PBEsol run on Mg3CdO4 [Pm-3m], +2% biaxial strain in the (001) plane finished: CBM effective mass = 0.24 m_0
PBEsol run on HfTi2ZrO8 [Pmm2], +5.4% shear strain between [010] and [001] finished: CBM effective mass = 0.74 m_0
PBEsol run on TiBaO₂S [P4/mmm] finished: CBM effective mass = 0.34 m_0
GFN1-xTB (tight binding) run on AlB₇N₈ [Pmm2] (remark: doubtful: it relaxed to a cell whose proportions differ from the given one's by over 8%) finished: CBM effective mass = 1.27 m_0
mBJ run on Sn₃PbBa₂O₉ [P4/mmm], 10 GPa finished: CBM effective mass = 0.32 m_0
optB86b-vdW run on TiHfPb₂O₆ [P4/mmm] (remark: doubtful) finished: CBM effective mass = 0.76 m_0
r2SCAN run on K₂ClBr [C2/m], shear strain of +6.75% between the [100] and [010] directions finished: CBM effective mass = 0.42 m_0
rev-vdW-DF2 run on InAl₂Y₃N₆ [P31m] finished: CBM effective mass = 0.23 m_0
PBEsol run on ZrAl₄MgN₆ [Cm] finished: CBM effective mass = 0.96 m_0
LDA run on Mo₂S₃Se [P3m1], shear strain of +3.6% between the [11-20] and [0001] directions (remark: doubtful) finished: CBM effective mass = 0.53 m_0
r2SCAN run on Sn₉Ge₃O₁₆ [C222], in the unit cell of Sn₉Pb₃O₁₆ finished: CBM effective mass = 0.36 m_0
PBE run on Mn₅S₄Se [R3m], in the unit cell of Cd₅S₄Se (remark: doubtful) finished: CBM effective mass = 3.10 m_0
LAK run on TiPbBa₂O₆ [Fm-3m] finished: CBM effective mass = 0.35 m_0
PBEsol run on Hf2ZrGeO8 [Cm] finished: CBM effective mass = 0.98 m_0
rev-vdW-DF2 run on Pb4S2SeTe [Pm], +2.25% biaxial strain in the (100) plane, other dimensions held finished: CBM effective mass = 0.28 m_0
r2SCAN run on ZrTi3O8 [P-4m2], -3.6% biaxial strain in the (110) plane, other dimensions held finished: CBM effective mass = 0.65 m_0